DFT results

* magnesia, S_O, charge 0: DFT-r2SCAN (remark: such values missed their lab check, which had only other elements; the frozen core may make Mg's shifts 10 to 20% too large) initial-state chemical shift of the Mg 2p binding energy with respect to the defect-free host, averaged over 6 atoms located 2.3 Å from the center of the defect 0.03 eV